DFT-r2SCAN run on La₇Nb₁₆N₃₂ (Pm) finished: density = 6.88 g/cm³, energy above competing phases = 43 meV/atom, cohesive energy = 6.43 eV/atom, states at Fermi level = 0.22 per eV per atom